Task: estimate the r2SCAN+D3(BJ) result for a substitutional Sc impurity at the Mo site (next to 5 Se and 1 Te) in NbMo3Se7Te (No. 1) (1 of 6 replaced).
Answer: substitutional energy -0.38 eV

Task: estimate the DFT-PBEsol result for a neutral missing Pd atom (site 5 of 6) in intermetallic Pd15AuIn4 (No. 123) (40-atom host supercell, chemical potentials taken from the elemental phases).
Answer: energy of formation 1.16 eV

Task: estimate the hybrid DFT (HSE06) result for a neutral Ta antisite on the W site in intermetallic TaW2 (No. 139) (periodic cell with 27 atoms).
Answer: DOS near EF (about ±0.4 eV) 0.444 states/eV per atom

Q: What does hybrid DFT (HSE06) give for the (110) face of indium copper oxide InCu3O2 (No. 64) (11.4-Å-thick slab)?
A: The calculated direct band gap is 1.119 eV.

Q: What does DFT (LDA) give for the (11-20) surface of Co4PtNi2 (R3m) (6.4 Å film)?
A: The total magnetic moment per atom is 1.25 μ_B/atom.

Q: What does DFT (r2SCAN) give for the yttrium iridium aluminum boride Y2Ir6Al3B (No. 187)?
A: The DOS near EF (about ±0.4 eV) is 0.455 states/eV per atom.

Q: What does DFT-PBEsol give for the hafnium zirconium nitride HfZr5N5 (No. 2)?
A: The DOS near EF (about ±0.4 eV) is 0.375 states/eV per atom.

Task: estimate the DFT-PBEsol result for potassium tetrahydridoborate(001) surface (No. 137) (13.0-Å-thick slab).
Answer: calculated direct band gap 5.667 eV

Q: What does hybrid DFT (HSE06) give for the (10-10) face of sodium lutetium oxide NaLuO2 (No. 166) (3.8-Å-thick slab)?
A: The electron affinity is 2.45 eV.

Q: What does DFT-PBEsol give for ThCr2Si2-type HoFe2Si2?
A: The total magnetic moment per atom is 0.86 μ_B/atom.

Task: estimate the DFT (r2SCAN) result for Ga3N2P(11-20) surface (No. 156) (8.5-Å-thick slab).
Answer: electron affinity 4.30 eV

Q: What does vdW-DF-C09 give for perovskite YRuO3(100) surface (11.6-Å-thick slab) (remark: doubtful: it includes the strain energy of another functional's geometry)?
A: The E_surf is 1.94 J/m^2.

Q: What does DFT (r2SCAN) give for intermetallic Zr6IrCu5(010) surface (No. 65) (6.8-Å-thick slab)?
A: The avg. NN distance rNN is 2.740 Å, the film thickness (nucleus to nucleus) is 4.540 Å and the shortest interatomic distance is 2.651 Å.

Q: What does DFT-PBEsol give for intermetallic Ta2VW3(110) surface (No. 123) (8.9-Å-thick slab)?
A: The work function φ is 4.83 eV.

Q: What does r2SCAN+D3(BJ)-ATM give for a neutral O interstitial defect in intermetallic Ta14WMo (No. 123) (periodic cell with 32 atoms)?
A: The DOS near EF (about ±0.4 eV) is 1.026 states/eV per atom.

Q: What does DFT-PBEsol give for a neutral Zr antisite on the Rh site in zirconium rhodium arsenide ZrRhAs (No. 216) (periodic cell with 24 atoms)?
A: The net spin magnetization integrated over the cell is 3.074 μ_B and the largest local magnetic moment (spin contribution) is 0.726 μ_B.

Q: What does r2SCAN+rVV10 give for the (101) surface of NaTlO2 (I41/amd) (8.5 Å film)?
A: The electron affinity is 3.53 eV.

Q: What does DFT-PBEsol give for the (11-20) face of aluminum carbide Al2C (No. 194) (9.3-Å-thick slab)?
A: The E_surf is 1.77 J/m^2.

Task: estimate the DFT (r2SCAN) result for K2MgZrSeS3 (No. 6).
Answer: V/N 23.9 Å³ per atom

Task: estimate the r2SCAN+D3(BJ)-ATM result for In3AsSSe2(100) surface (No. 31) (6.2-Å-thick slab).
Answer: electron affinity 4.37 eV

Task: estimate the hybrid DFT (HSE06) result for BaH4P2O8 (No. 56).
Answer: calculated maximum gap around the Fermi energy 7.569 eV and calculated energy separation between the highest filled and lowest empty states 7.569 eV

Q: What does HISS give for the (010) surface of Mg2ZnSi (Amm2) (11.7 Å film)?
A: The calculated Eg is 0.00 eV.

Q: What does hybrid DFT (HSE06) give for In2Ga2P3As (P3m1)?
A: The calculated Eg is 0.96 eV.

Q: What does rVV10 give for H substituting for O (site 4 of 6) in P2WO8 (P-1) (1 in 32) (remark: doubtful: the cell isn't fully relaxed)?
A: The calculated maximum gap around the Fermi energy is 2.037 eV and the calculated energy separation between the highest filled and lowest empty states is 0.000 eV.

Q: What does rVV10 give for Li2TeCl6 (No. 162)?
A: The ΔHf is -1.35 eV atom⁻¹.

Q: What does DFT (r2SCAN) give for the (10-10) face of zirconium cobalt carbide ZrCoC (No. 189) (5.1-Å-thick slab)?
A: The avg. NN distance rNN is 2.175 Å, the film thickness (nucleus to nucleus) is 4.186 Å and the shortest interatomic distance is 2.076 Å.

Task: estimate the vdW-DF-cx result for the (100) surface of MoIr2Co (I4/mmm) (3.8 Å film) (remark: doubtful: it includes the strain energy of another functional's geometry).
Answer: E_surf 3.72 J/m^2

Q: What does DFT (r2SCAN) give for the (100) face of titanium tungsten boride Ti2WB2 (No. 127) (12.0-Å-thick slab)?
A: The E_surf is 3.52 J/m^2.

Q: What does hybrid DFT (HSE06) give for a substitutional Ag impurity at the Pt site in intermetallic LiLaPtSn (No. 216) (1 of 8 replaced) (remark: doubtful: it includes the strain energy of another functional's geometry)?
A: The substitutional energy is 2.18 eV.

Task: estimate the vdW-DF3-opt2 result for Sn substituting for Ga (site 3 of 7) in Ga7P5Sb2 (Cm) (1 in 21).
Answer: calculated energy separation between the highest filled and lowest empty states 0.000 eV

Q: What does PBEsol+D3(BJ) give for a substitutional Cd impurity at the Al site in In5AlP4As2 (No. 6) (1 of 4 replaced)?
A: The calculated maximum gap around the Fermi energy is 0.591 eV and the calculated energy separation between the highest filled and lowest empty states is 0.000 eV.

Task: estimate the hybrid DFT (HSE06) result for Sc2VRh5B2 (P4/mbm).
Answer: DOS near EF (about ±0.4 eV) 0.175 states/eV per atom, spin polarization near EF 16.25 % and largest local magnetic moment (spin contribution) 1.676 μ_B